DFT results

## gas-phase reaction Ga(iPr)3 + HF → Ga(iPr)2F + C3H8
PBE0-D3(BJ) results
reaction enthalpy at 298 K: -130.3 kJ/mol
ΔS(298 K, 1 bar) for the reaction: 33 J/(mol K)

## surface reaction cyclo[C(CH2CH3)CH2CH2CH2CH2CH](ads) → cyclo[C(CH2CH3)CH2CH2CH2CHCH](ads) + H(ads) on Ru(10-11)
rev-vdW-DF2 results
stretched C-H bond length in the TS geometry (bond breaking): 1.41 Å
modulus of the imaginary harmonic frequency of the transition structure on a rigid slab: 722 cm⁻¹
q_ads(TS), net Bader charge: -0.25 e
ZPE correction to E_a,fwd: -0.12 eV

## P42/nmc tetragonal ZrO2, Mn on 3.12% of cation sites, compensating O vacancies on 1.56% of O sites, σ = 0, single SQS configuration, Zr31MnO63
DFT (LDA) results
remark: not checked against measurements
calculated electronic band gap (counting any defect levels): 1.6 eV

## initially bare monoclinic HfO2(-111), then modified (O replaced by 2 Cl: 0.8 per nm²), recoil ejection of Cl from the surface, kick along the outward normal to the Cl atom, which has 2 Cl-Hf bonds to the surface and lies 0.20 Å below the highest atom, 1.31 nm² cell at 0 K
RPBE on r²SCAN geometries results
remark: not checked against measurements
neutral Cl removal energy at frozen geometry: 5.15 eV

## orthorhombic molybdenum hemicarbide [Pbcn], vacancy-assisted Cu migration, on the Mo site, paired with a V_Mo, axes a < c < b
RPBE on r²SCAN geometries results
remark: not checked against measurements; activation energies built on it missed their lab check
energy barrier for migration parallel to [001]: 2.77 eV
in-plane (010) migration barrier, upper bound: 2.78 eV
upper bound on the migration barrier for three-dimensional diffusion: 2.93 eV
E_saddle,max (solute hops) − E_min (solute–vacancy pair): 0.96 eV

## EtOH adsorbed on bare wurtzite ZnO(10-10), adsorbed without dissociation, 0.75/nm²
r²SCAN+rVV10 results
closest bonding distance of adsorbate O to surface Zn: 2.02 Å
shortest H-bond length, O-H···O, measured from the adsorbate's H to the acceptor O: 1.54 Å
largest O-H bond length change upon adsorption: 0.062 Å
largest C-O bond length change upon adsorption: 0.010 Å

## β-trisilicon tetranitride [P6_3/m], complex of a C dopant on a N site and a B dopant on a Si site (C_N–B_Si), charge +1, spin 1/2, on the N site with 3 Si at a mean 1.73 Å, about C1 symmetry, nucleus: Si with 4 N at 1.70 to 1.90 Å, 2.71 Å from the atom with the most spin
DFT-HSE06 results
remark: the isotropic part lacks core polarization
A_iso(²⁹Si): -10.8 MHz
²⁹Si dipolar hyperfine coupling T (A∥ = a_iso + 2T): -0.67 MHz

## O vacancy in a stack of amorphous HfO2 and amorphous SiO2 between TiN(001) electrodes with 1.7 more O per nm², 4.1 Å from the electrode's outer plane at interface 2 (with the amorphous SiO2), in the amorphous SiO2, at a site bonded to 2 Si, 8.6×10¹³ per cm²
LAK results
remark: one site in one model
number of electrons donated to the metal gate by the defect, Bader partitioning: 0.02

## bare molybdenum(110), reaction SiMe2(NMe2)2 → C6H17N2Si* + H* (by C-H scission; SiMe2(NMe2)2 = bis(dimethylamino)dimethylsilane), lateral cell area: 1.12 nm²
rev-vdW-DF2//r²SCAN+rVV10 results
remark: not checked against measurements
reaction energy from the separated reactants to the adsorbed products, with the surface annealed: -2.43 eV

## a-HfO2/a-In3GaZn2O8 interface with a nearby oxygen vacancy, a-HfO2 side, 4.3 Å from interface 2, site with 3 Hf nearest neighbors
DFT-HSE06 results
remark: one site in one model; shallow levels aren't counted; a lower structure may be missing
most stable charge state over the full E_F range of the a-In3GaZn2O8 bandgap: 2 e

## Si2N2O on Si(001), model's 11 Si atoms bonded to three N and one O in the amorphous Si2N2O in a stack
PBEsol on HSE06 geometries results
remark: atoms' shifts narrowly missed their lab check; one small model of the interface; the frozen core made Si's shifts 12% too large in test molecules; includes this model's interface dipole
avg. initial-state Si 2p CLS vs. mean BE of interior Si: 1.19 eV
initial-state Si 2p XPS shift (minimum, referenced to the average peak position inside the Si): 0.66 eV
highest Si 2p core-level binding-energy shift without final-state effects, measured from the mean line inside the silicon: 1.83 eV

## a-SiBCN (8 at.% H, Si28B24N54C8H10 supercell), reaction B-N + NH3 → B-NH2 + H-N of one molecule with one B-N bond, at a representative 1.58 Å B–N bond, attacked B coordinated by 3 N, leaving N by 3 B and 1 Si at 103°, 106° and 136° to the bond
rev-vdW-DF2 on r²SCAN+rVV10 geometries results
remark: not checked against measurements; the glass is a bond-switching model; other bonds change too; this glass's gap and easiest reactions may be those of defects
pre-reactive complex energy relative to the separated reactants (free molecule and empty glass): -0.24 eV